Calculated properties

a mean-field microkinetic model on rev-vdW-DF2 (worse than guessing on published processes) gives thermal ALD of CoAl on Al/Co-terminated CoAl(110) using CoH(PF₃)₄, Al(CH₃)₂Cl and H₂ in sequence (doses: 10 Pa for 2 s then 100 Pa for 10 s then 100 Pa for 10 s, with 5 s purges) (remark: this model missed its lab check; growth from the precursor alone may be false; no growth of CoAl, with solid C favoured; that may be false, as this functional puts deposition too far uphill) a net Al growth per cycle (400 °C) of 0.083 atoms/nm² and a net Co growth per cycle (400 °C) of 0.071 atoms/nm².
a mean-field microkinetic model on rev-vdW-DF2 (worse than guessing on published processes) gives the three-pulse thermal ALD process for Ni₂Al₃ with Ni(CH₂CHCH₂)₂ first, Al(CH₃)₃ second and H₂ third on Al-terminated Ni₂Al₃(101̄1) (doses: 10 Pa for 2 s then 100 Pa for 10 s then 100 Pa for 10 s, with 5 s purges) (remark: this model missed its lab check; growth from the precursor alone may be false; the precursor already loosens a ligand as it lands; the model has no sink for the precursor's carbon, so any that stays limits growth; no growth of Ni2Al3, with solid C favoured; that may be false, as this functional puts deposition too far uphill; not yet steady) a net Al growth per cycle (100 °C) of 0.0073 atoms/nm², a net Ni growth per cycle (100 °C) of 0.012 atoms/nm², a net Al growth per cycle (200 °C) of 0.060 atoms/nm² and a net Ni growth per cycle (200 °C) of 0.059 atoms/nm².
a mean-field microkinetic model on rev-vdW-DF2 (worse than guessing on published processes) predicts that thermal ALD of CuAl on Al/Cu-terminated η2-CuAl(001) (axes b < c < a) from Cu(dmap)2, then Al(CH3)3 (doses: 10 Pa for 2 s then 100 Pa for 10 s, with 5 s purges, dmap: 1-dimethylamino-2-propoxide) (remark: this model missed its lab check; growth from the precursor alone may be false; the precursor already loosens a ligand as it lands; the model has no sink for the precursor's carbon, so any that stays limits growth; saturation is unsure, as dense layers rebuild the surface; unlimited, CVD-like growth from an endless supply of gas, off the film's composition, with solid C favoured; the amount may depend on the film's assumed reach) has a net Al growth per cycle (400 °C) of 260 atoms/nm² and a net Cu growth per cycle (400 °C) of 1200 atoms/nm².
a mean-field microkinetic model on optB88-vdW//rev-vdW-DF2 (worse than guessing on published processes) gives thermal ALD of NiAl on Al-terminated NiAl(100) from NiCp(NO), then Al(CH3)2Cl, then H2 (doses: 10 Pa for 2 s then 100 Pa for 10 s then 100 Pa for 10 s, with 5 s purges) (remark: this model missed its lab check; growth from the precursor alone may be false; the precursor already loosens a ligand as it lands; the model has no sink for the precursor's carbon, so any that stays limits growth; saturation is unsure, as dense layers rebuild the surface; no growth of NiAl, with solid AlN favoured; that may be false, as this functional puts deposition too far uphill) a net Al growth per cycle (100 °C) of 0.00 atoms/nm² and a net Ni growth per cycle (100 °C) of 0.00 atoms/nm².